Computed values

| crystal | functional | remark | energy barrier for migration of the pair formed by Ag on a Mo site and a Mo vacancy [eV] |
|---|---|---|---|
| Ag impurity diffusion in bulk bcc-Mo | RPBE | the same calculation in r2SCAN missed its lab check | 1.25 |